Computed values

Cd2GeSiN4 (Pc); SevenNet-0 (machine-learned potential); bulk modulus 155 GPa
Ru (Fm-3m); DFT (r2SCAN); bulk modulus 334 GPa; vs experiment: Ru (P63/mmc): bulk modulus = 320.8 GPa (298 K, isothermal)
tritin tetranitride (P31c); PET-MAD-S 1.6 (machine-learned potential); bulk modulus 119 GPa; vs experiment: Sn3N4 (γ, spinel, Fd-3m): bulk modulus = 149 GPa (equation of state)
ordered ZnSe0.5Te0.5 (P3m1); AM05; bulk modulus 61 GPa